Computed values

Q: What does HSE06 on r²SCAN geometries give for an In atom (bonded to 6 O at 2.10 to 2.64 Å) in In-Zn-O in the amorphous phase (In:Zn at. ratio 2:1) (quenched sample no. 4, free of defects) (remark: such values missed their lab check, which had only other elements; a learned potential made the glass)?
A: The indium-115 quadrupolar coupling C_Q is 145 MHz.

Task: estimate the HSE06 on r²SCAN geometries result for an In atom (bonded to 6 O; 3.50 Å from the defect) at interstitial H (charge +1; as a hydroxyl; nearest metals In at 2.5 Å, In at 2.5 Å, In at 2.6 Å, In at 2.9 Å and Ga at 3.0 Å) in In-Ga-O in the amorphous phase (In:Ga at. ratio 2:1) (remark: such values missed their lab check, which had only other elements; a learned potential made the glass).
Answer: indium-115 quadrupolar coupling C_Q -254 MHz

Task: estimate the LAK on r²SCAN geometries result for an In atom (bonded to 5 O; 3.04 Å from the defect) at interstitial H (charge +1; as a hydroxyl; nearest metals Zn at 2.3 Å, In at 2.6 Å, In at 2.6 Å, In at 2.6 Å and In at 3.0 Å) in amorphous oxide with a metal composition of In:Ga:Zn = 3:1:1 (remark: such values missed their lab check, which had only other elements; a learned potential made the glass; the structure isn't a minimum in HSE06; includes a lasting rearrangement of the glass).
Answer: indium-115 quadrupolar coupling C_Q -214 MHz

Q: What does DFT (r2SCAN) give for an In atom (bonded to 4 O at 2.03 to 2.13 Å) in amorphous oxide with a metal composition of In:Ga:Zn = 4:1:1 (quenched sample no. 7, free of defects) (remark: such values missed their lab check, which had only other elements; a learned potential made the glass)?
A: The indium-115 quadrupolar coupling C_Q is -242 MHz and the EFG asymmetry parameter η is 0.85.

Q: What does DFT (r2SCAN) give for an In atom (bonded to 5 O at 2.05 to 2.17 Å) in am-In<sub>2</sub>O<sub>3</sub> (quenched sample no. 6, free of defects) (remark: such values missed their lab check, which had only other elements; a learned potential made the glass)?
A: The indium-115 quadrupolar coupling C_Q is -215 MHz and the EFG asymmetry parameter η is 0.44.

Q: What does LAK on r²SCAN geometries give for an In atom (neighbours O at 2.05, 2.22, 2.24, 2.38 and 2.42 Å; H at 1.80 Å; nearest metal Zn at 2.86 Å; 1.8 Å from the defect) at interstitial H (charge -1; as H on metal; nearest metals In at 1.8 Å, Ga at 2.4 Å, Ga at 2.9 Å, In at 2.9 Å and Zn at 3.0 Å) in amorphous oxide with a metal composition of In:Ga:Zn = 3:2:1 (remark: such values missed their lab check, which had only other elements; a learned potential made the glass; usually not the lowest form at this charge)?
A: The indium-115 quadrupolar coupling C_Q is -442 MHz and the EFG asymmetry parameter η is 0.41.

Q: What does DFT (r2SCAN) give for an In atom (with a share of the trapped electrons; neighbours O at 2.07, 2.22 and 2.28 Å; nearest metal Zn at 3.05 Å; 2.08 Å from the defect) at an O vacancy holding one H (charge -1; as H on metal; the missing O was bonded to 3 In and 1 Zn; nearest metals In at 2.1 Å, In at 2.1 Å, In at 2.4 Å, Zn at 2.4 Å and Zn at 3.0 Å) in am-InGaZnO<sub>4</sub> (remark: such values missed their lab check, which had only other elements; a learned potential made the glass; it may ionize in a larger cell; metals trap two of the electrons, and in HSE06 such forms are almost never as stable as charge +1)?
A: The indium-115 quadrupolar coupling C_Q is -351 MHz and the EFG asymmetry parameter η is 0.36.